DFT (r2SCAN) gives a Ga atom (bonded to 4 O and 1 H; to 4 O without the defect; 2.10 Å from the defect) at an O vacancy holding one H (charge -1; as H on metal; the missing O was bonded to 2 In and 1 Ga; nearest metals Ga at 2.1 Å, Ga at 2.3 Å, In at 2.6 Å, In at 2.8 Å and In at 3.5 Å) in amorphous InGaZnO4 (remark: not checked against measurements; a learned potential made the glass; it may ionize in a larger cell; metals trap two of the electrons, and in HSE06 such forms are almost never as stable as charge +1; without the cell's charged background, about 0.2 eV higher per unit of positive charge; with the core hole its sign may differ) an initial-state Ga 1s binding-energy shift (relative to its element's mean in the defect-free film) of 0.17 eV and an initial-state Ga 1s binding-energy shift (relative to the same atom without the defect) of 0.34 eV. DFT (r2SCAN) gives a Ga atom (bonded to 4 O; 2.86 Å from the defect) at an O vacancy (charge +2; the missing O was bonded to 1 In, 2 Ga and 1 Zn; nearest metals Zn at 2.3 Å, In at 2.6 Å, Ga at 2.8 Å, Ga at 2.9 Å and Ga at 3.1 Å) in amorphous phase of In-Ga-Zn-O with 1:3:6 cation stoichiometry (remark: not checked against measurements; a learned potential made the glass; without the cell's charged background, about 0.2 eV higher per unit of positive charge; with the core hole its sign may differ) an initial-state Ga 1s binding-energy shift (relative to its element's mean in the defect-free film) of -0.01 eV and an initial-state Ga 1s binding-energy shift (relative to the same atom without the defect) of -0.13 eV.